First-principles data

SevenNet-0 (machine-learned potential) predicts that HgPbSb2Te5 in #156 (remark: doubtful: it includes the strain energy of another functional's geometry) has a formation energy of -0.18 eV/atom.